crystal, symmetry, case, functional, remark, magnetic moment per atom [μ_B/atom]
rhombohedral Ce2SeF4, "R-3m, No. 166", -, SOGGA, -, 0.3
tetragonal Ni2Ce2Mg, "P4/mbm, No. 127", "(100) slab, 11.2 Å film", GGA-PBEsol, -, 0.2
cubic ordered K0.5Rb0.5UO3, "Fm-3m, No. 225", -, HSE06, -, 0.2
tetragonal Ni4PtFe4Mn, "P4mm, No. 99", "(110) slab, 7.2 Å film", r²SCAN, -, 1.9
2H-VSe2, "P6_3/mmc, No. 194", "2D sheet, 1 layer", rVV10, -, 0.3
double perovskite WCuSr2O6, -, "(100) slab, 8.0 Å film", r²SCAN, -, 0.1
tetragonal NiO, "I4/mmm, No. 139", -, LDA+U+SOC, -, 1.0
GaNiO3, -, "thin (001)-oriented layer, about 9 Å thick ({0001} on the underlying hexagonal axes), with In for the outermost Ga", r²SCAN, -, 0.2
NiAgCu2, R3m, -, GGA-PBEsol, doubtful, 0.1
tetragonal Mn4CaGe6, "I-42m, No. 121", "(001) slab, 13.1 Å film", HSE06, -, 1.0
RhCo, -, "(110) film, about 9 Å thick ({100} on the underlying cubic axes), with Ni for the outermost Co", r²SCAN, -, 1.3
monoclinic CuNi2, "C2/c, No. 15", "(001) slab, 10.1 Å film", HSE06, "doubtful: the cells may be in different spin or electronic states, so their differences needn't come from the stated change", 0.6
Nb4SiBi2, -, "(100) film, about 10 Å thick (on the ordered crystal's own axes), with V for the outermost Nb", r²SCAN, -, 0.2
PrCd2, -, "(10-10) film, about 9 Å thick, with Li for the outermost Cd", MGGAC, -, 1.2
NiPd2Pt2Fe4, -, "thin (100)-oriented layer, about 11 Å thick (on the ordered crystal's own axes), with Ag for the outermost Pd", HSE06, -, 1.7
tetragonal Pd8Ru, "I4/mmm, No. 139", -, GGA-PBEsol, -, 0.4
monoclinic ZrMnS3, "P2_1/m, No. 11", -, GGA-PBEsol, -, 1.0
orthorhombic Pd5Fe, "Cmmm, No. 65", "(010) slab, 22.9 Å film", HSE06, -, 0.9
rhombohedral NiFe2Mn, "R-3m, No. 166", "(11-20) slab, 3.6 Å film", r²SCAN, -, 2.7
CrFeSb4, P2/m, "(110) surface, 11.1 Å film", GGA-PBEsol, -, 0.5
monoclinic SnCr2Ag2S6, "C2/m, No. 12", -, r²SCAN, -, 0.5
Mn3Pt, Pm-3m, "(311) surface, 4.3 Å film", HSE06, doubtful: the result may owe much to the strain of another method's geometry, 3.2
trigonal Ir2CaO6, "P-31m, No. 162", "(11-20) slab, 10.5 Å film", LDA, -, 0.1
monoclinic Ga5CuFeBa, "C2/m, No. 12", -, HSE06, -, 0.3
tetragonal RhFe4Zr5, "P4/mmm, No. 123", "(110) slab, 6.7 Å film", GGA-PBEsol, -, 0.2
SrAgCrTe3, P21/m, -, PBEsol+U, -, 0.5
orthorhombic Ti2NbHfO8, "Cmmm, No. 65", -, GGA-PBEsol, -, 0.1
trigonal Cd2EuSb2, "P-3m1, No. 164", "(0001) slab, 14.9 Å film", PBEsol+SOC, -, 1.4
tetragonal ZnCoHfSc, "P4mm, No. 99", -, GGA-PBEsol, -, 0.1
tetragonal Co5Rh4, "I4/mmm, No. 139", -, HISS, -, 1.6
Fe4Zn3, I4/mmm, "(101) surface, 8.6 Å film", r²SCAN, -, 1.6
tetragonal Sn3FeCa, "I4mm, No. 107", "(100) slab, 7.1 Å film", r²SCAN, "doubtful: the cells may differ in a second way, such as a distortion that only some of them made, so their differences needn't come from the stated change", 0.5